the aqueous cleavage of the Al-N bond of Al(NH2)2(NH3)-NHAl(NH2)2(NH3) (a cluster model of AlN) by H2O2 (keeping its O-O bond), 3 further explicit waters, etchant at 1 mol/L, a path on which the metal first binds the new group by LC-ωPBE-D3(BJ)/SMD//B3LYP-D4 (remark: this method missed its lab check; the metal has fewer neighbors than in many solids, so may react far more easily than its film; the metal may hold too few waters; ωB97M-V's barriers on metals are below measured ones; forms with a further bridge, which can be much lower, were left out) -> Gibbs free energy of activation ΔG‡ at 25 °C for the greatest climb from the reactants or any previously reached minimum (whether or not on the path) 56.5 kJ mol⁻¹, log10 of the per-bond transition state theory rate in s⁻¹ at 25 °C in 1 M etchant 2.9
combined attack of HF and H3O⁺ in water that cleaves the Ti–N bond of the oxidized titanium nitride surface model TiF3-NHTi(OH)3, 1 M pre-complexed etchant, +3 explicit H2O, new metal-ligand bond forms first by PBE0-D3(BJ)/SMD//B3LYP-D4 (remark: this method missed its lab check; the metal has fewer neighbors than in many solids, so may react far more easily than its film; the metal may hold too few waters; ωB97M-V's barriers on metals are below measured ones; forms with a further bridge, which can be much lower, were left out) -> ΔG‡ at 25 °C (maximum rise in G from the reactants or any prior minimum) 37.9 kJ mol⁻¹, log10 of the pseudo-first-order Eyring rate constant per bond in s⁻¹ at 25 °C and 1 mol/L preassociated etchant 6.2
Si-H bond breaking by aqueous OH⁻ etchant on silicon (Si(SiH3)3-H cluster model), associative pathway, 4 additional explicit waters, etchant concentration 1 mol/L by ωB97M-V/C-PCM//B3LYP-D4 (remark: this method missed its lab check) -> ΔG‡ at 25 °C (maximum rise in G from the reactants or any prior minimum) 78.0 kJ mol⁻¹, log10 of the per-bond transition state theory rate in s⁻¹ at 25 °C in 1 M etchant -0.9
breaking of the Zr-O bond in a cluster model of ZrO2, Zr(OH)3-OZr(OH)3, by aqueous H2O2 along a pathway that preserves the latter's O-O bond, 1 M etchant, 3 more waters treated explicitly, bond from the metal to the incoming group forms first by r2SCAN-D4/SMD//B3LYP-D4 (remark: this method missed its lab check; the metal has fewer neighbors than in many solids, so may react far more easily than its film; the metal may hold too few waters; ωB97M-V's barriers on metals are below measured ones; forms with a further bridge, which can be much lower, were left out) -> ΔG‡ at 25 °C (maximum rise in G from the reactants or any prior minimum) 48.7 kJ mol⁻¹, log10 of the per-bond transition state theory rate in s⁻¹ at 25 °C in 1 M etchant 4.3
Si-O bond breaking by H2O in the water-solvated SiH2(GeH3)-OH cluster model of SiGe, 3 additional explicit water molecules, pure water, associative mechanism by LC-ωPBE-D3(BJ)/SMD//B3LYP-D4 (remark: this method missed its lab check) -> ΔG‡ at 25 °C (maximum rise in G from the reactants or any prior minimum) 100.6 kJ mol⁻¹, log10 of the per-bond transition state theory rate in s⁻¹ at 25 °C in pure H2O -4.8
the aqueous cleavage of the In-O bond of [In(OH)3-OSi(OH)3]⁻ (a cluster model of a silicate of In) by HCl, 3 further explicit waters, etchant at 1 mol/L, its parts already together, a path on which the metal first binds the new group by ωB97M-V/C-PCM//B3LYP-D4 (remark: this method missed its lab check; the metal has fewer neighbors than in many solids, so may react far more easily than its film; the metal may hold too few waters; ωB97M-V's barriers on metals are below measured ones; forms with a further bridge, which can be much lower, were left out) -> ΔG‡ at 25 °C (maximum rise in G from the reactants or any prior minimum) 25.4 kJ mol⁻¹, log10 of the pseudo-first-order Eyring rate constant per bond in s⁻¹ at 25 °C and 1 mol/L preassociated etchant 8.3
H3PO4-mediated Si–N bond cleavage in the Si(NH2)2(OH)-NHSiH3 cluster model of SiN_x in water, associative pathway, 2 additional explicit waters, etchant concentration 1 mol/L by LC-ωPBE-D3(BJ)/SMD//B3LYP-D4 (remark: this method missed its lab check; probably overstates the barrier, as another protonated group would leave first; another path, with a much lower barrier, may be taken instead; ωB97M-V's Si-N barriers are far below those from measured etch rates) -> ΔG‡ at 25 °C (maximum rise in G from the reactants or any prior minimum) 38.2 kJ mol⁻¹, log10 of the per-bond transition state theory rate in s⁻¹ at 25 °C in 1 M etchant 6.1
aqueous cleavage of the Ga-O bond of Ga(OH)2(H2O)-OZn(OH)(H2O)2 (a cluster model of an oxide of In, Ga, Zn or Sn, such as IGZO or ITO) by water, +3 explicit H2O, pure H2O, hydrolysis by r2SCAN-D4/SMD//B3LYP-D4 (remark: this method missed its lab check; the metal has fewer neighbors than in many solids, so may react far more easily than its film; the metal may hold too few waters; ωB97M-V's barriers on metals are below measured ones; forms with a further bridge, which can be much lower, were left out) -> ΔG‡ at 25 °C (maximum rise in G from the reactants or any prior minimum) 33.4 kJ mol⁻¹, log10 of the per-bond transition state theory rate in s⁻¹ at 25 °C in pure H2O 6.9
the aqueous cleavage of the Ge-O bond of Ge(SiH3)3-OH (a cluster model of SiGe) by HF2⁻, 3 further explicit waters, etchant at 1 mol/L, associative path by LC-ωPBE-D3(BJ)/SMD//B3LYP-D4 (remark: this method missed its lab check) -> ΔG‡ at 25 °C (maximum rise in G from the reactants or any prior minimum) 47.2 kJ mol⁻¹, log10 of the per-bond transition state theory rate in s⁻¹ at 25 °C in 1 M etchant 4.5
Si-N bond-breaking reaction in wet etching of silicon nitride (modeled as a Si(NH2)2F-N(SiH3)2 cluster) by aqueous OH⁻ with N(CH3)4⁺, 3 additional explicit water molecules, 1 M preassociated etchant, associative pathway by PBE0-D3(BJ)/SMD//B3LYP-D4 (remark: this method missed its lab check; ωB97M-V's Si-N barriers are far below those from measured etch rates) -> ΔG‡ at 25 °C (maximum rise in G from the reactants or any prior minimum) 49.3 kJ mol⁻¹, log10 of the pseudo-first-order Eyring rate constant per bond in s⁻¹ at 25 °C and 1 mol/L preassociated etchant 4.2
aqueous oxidation of the SiF-Si back bond at a corner site of an H-capped Si10 cluster modelling silicon (111), by H2O2 with HF, microsolvated by 3 additional waters, 1 M etchant with its components preassociated, oxidation via a stepwise route by ωB97M-V/SMD//B3LYP-D4 (remark: this method missed its lab check) -> ΔG‡ at 25 °C (maximum rise in G from the reactants or any prior minimum) 84.8 kJ mol⁻¹, log10 of the pseudo-first-order Eyring rate constant per bond in s⁻¹ at 25 °C and 1 mol/L preassociated etchant -2.1
Ge–O bond cleavage of the Ge(GeH3)3–OGeH3 cluster (native GeOx model) by H3PO4 in water, associative pathway, 3 additional explicit waters, etchant concentration 1 mol/L by r2SCAN-D4/SMD//B3LYP-D4 (remark: this method missed its lab check) -> ΔG‡ at 25 °C (maximum rise in G from the reactants or any prior minimum) 63.6 kJ mol⁻¹, log10 of the per-bond transition state theory rate in s⁻¹ at 25 °C in 1 M etchant 1.6
aqueous cleavage of the Ga-O bond of Ga(OH)2(H2O)-OSn(OH)3 (a cluster model of an oxide of In, Ga, Zn or Sn, such as IGZO or ITO) by water, +3 explicit H2O, pure H2O, hydrolysis by PBE0-D3(BJ)/SMD//B3LYP-D4 (remark: this method missed its lab check; the metal has fewer neighbors than in many solids, so may react far more easily than its film; the metal may hold too few waters; ωB97M-V's barriers on metals are below measured ones; forms with a further bridge, which can be much lower, were left out) -> ΔG‡ at 25 °C (maximum rise in G from the reactants or any prior minimum) 29.9 kJ mol⁻¹, log10 of the per-bond transition state theory rate in s⁻¹ at 25 °C in pure H2O 7.6
the aqueous cleavage of the Sc-N bond of Sc(OH)F(H2O)-NHSc(OH)2(H2O) (a cluster model of ScN) by acid hydrolysis with H3O⁺, 3 further explicit waters, etchant at 1 mol/L, hydrolysis by ωB97M-V/SMD//B3LYP-D4 (remark: this method missed its lab check; the metal has fewer neighbors than in many solids, so may react far more easily than its film; the metal may hold too few waters; ωB97M-V's barriers on metals are below measured ones; forms with a further bridge, which can be much lower, were left out) -> ΔG‡ at 25 °C (maximum rise in G from the reactants or any prior minimum) 57.7 kJ mol⁻¹, log10 of the per-bond transition state theory rate in s⁻¹ at 25 °C in 1 M etchant 2.7
SiH(OH)2-SiH3 silicon model cluster with its Si-Si bond oxidized by CH3C(O)OOH + HF in aqueous solution, microsolvated by 3 additional waters, 1 M etchant with its components preassociated, oxidation via a stepwise route by ωB97M-V/C-PCM//B3LYP-D4 (remark: this method missed its lab check) -> ΔG‡ at 25 °C (maximum rise in G from the reactants or any prior minimum) 68.8 kJ mol⁻¹, log10 of the pseudo-first-order Eyring rate constant per bond in s⁻¹ at 25 °C and 1 mol/L preassociated etchant 0.7
breaking of the Sc-O bond in a cluster model of Sc2O3, ScCl2(H2O)-OSc(OH)2(H2O), by aqueous H2O2 along a pathway that preserves the latter's O-O bond, 1 M etchant, 3 more waters treated explicitly, bond from the metal to the incoming group forms first by LC-ωPBE-D3(BJ)/SMD//B3LYP-D4 (remark: this method missed its lab check; the metal has fewer neighbors than in many solids, so may react far more easily than its film; the metal may hold too few waters; ωB97M-V's barriers on metals are below measured ones; forms with a further bridge, which can be much lower, were left out) -> ΔG‡ at 25 °C (maximum rise in G from the reactants or any prior minimum) 49.8 kJ mol⁻¹, log10 of the per-bond transition state theory rate in s⁻¹ at 25 °C in 1 M etchant 4.1